DFT results

Crystal	Space group	Case	Functional	Remark	Result	measured
orthorhombic Cu2 Te1	Cmcm	-	SevenNet-l3i5 (machine-learned potential)	-	E$_{f}$ 0.1 eV per atom	Cu2 Te1 (phase not stated): formation enthalpy = -10 kcal/mol (298 K)
orthorhombic Co1 Mn1 Ni2	Pmmm	-3% uniaxial deformation along [100]	SevenNet-l3i5 (machine-learned potential)	-	strain-induced change in total energy 8.013 meV/atom; σ (uniaxial, tension positive) -8.142 GPa	-
tetragonal Cs2 S1	P4$_{2}$/mnm	-	rev-vdW-DF2	-	direction-averaged hole mass m$_{h}$ (harmonic mean) 1.522 m0	-
rhombohedral Al1 In1 O3	R32	-	SevenNet-0 (machine-learned potential)	-	G$_{H}$ 74.64 GPa; aggregate Young's modulus Y (VRH) 196.6 GPa; stiffness matrix element C11 305.9 GPa; stiffness matrix element C12 154.1 GPa; stiffness matrix element C13 111.6 GPa; stiffness matrix element C33 261.7 GPa	-
orthorhombic Re1 Se3 Te1 W1	Imm2	-	PBE+D3(BJ)	-	net magnetization 0.1 μB per atom	-
trigonal Mo1 Re1 S8 Sn2	P3m1	+3% (0001) biaxial strain	LDA	-	density of states N(E) averaged over approximately E$_{F}$ ± 0.4 eV 0.249 states/eV per atom	-
rhombohedral ordered Mg$_{0.5}$Cd$_{0.5}$Sn$_{0.5}$Ge$_{0.5}$O$_{3}$	R3	+2% uniaxial deformation along [1-100]	r2SCAN	-	calculated minimum direct energy gap 2.221 eV	-
orthorhombic Ag1 Br1 Cl1 In1	Amm2	-1.5% uniaxial deformation along [100]	HSE06@PBE	-	calculated band gap 1.8 eV	-
rhombohedral ordered Ge$_{0.2}$Si$_{0.8}$C	R3m	-	SevenNet-l3i5 (machine-learned potential)	-	G$_{H}$ 123.7 GPa; aggregate Young's modulus Y (VRH) 308.5 GPa; stiffness matrix element C11 387.0 GPa; stiffness matrix element C12 146.0 GPa; stiffness matrix element C13 81.12 GPa; stiffness matrix element C33 441.3 GPa	-
trigonal Pb3 Si2 Sn3	P3m1	-	PBEsol	-	E$_{f}$ 0.3 eV per atom	-
Li2VOF5	P31	-	PBE+U	-	maximum spin magnetic moment on a single atom 0.000 Bohr magnetons	-
TiIr3O8	Cmmm	+2% uniaxial strain along [001]	PBEsol	-	longest center-to-vertex distance in the Ti coordination polyhedron 1.972 Å; average transverse strain -0.763 %	-
monoclinic Al5 Ga1 N6	Pm	-	PBE0@PBE	-	calculated band gap 5.1 eV	-
orthorhombic Nb1 O6 P1 Pb2	Pmm2	-	PBEsol	-	average volume per atom 14 Å³ per atom	-
tetragonal Ca1 O6 Pb1 Zr2	P4/mmm	-	PBEsol	without LO-TO splitting	top zone-centre optical mode 788 cm⁻¹	-
rhombohedral In1 O4 Sc1 Zn1	R3m	-	PBEsol	without LO-TO splitting	top zone-centre optical mode 626 cm⁻¹	-